Simulation summary

Task: estimate the r2SCAN+rVV10//rev-vdW-DF2 result for the reaction Ru(C2H5)Cp(CO)* → Ru(C2H5)(Cp)* + CO* on Ru(0001) (remark: the same calculation in rev-vdW-DF2 missed its lab check).
Answer: activation energy (Ea) relative to the adsorbed reactant state 0.22 eV

Task: estimate the ωB97M-V//ωB97X-D3(BJ) (ωB97X-V for some structures) result for a gas-phase ligand-exchange intermediate (reactants MoOF4 + AlH(CH3)2, products MoH(O)F3 + Al(CH3)2F) (in the singlet state, with the new bonds and those yet to be cleaved) (remark: not checked against measurements).
Answer: ΔH_298 with respect to the isolated reactants -147.4 kJ/mol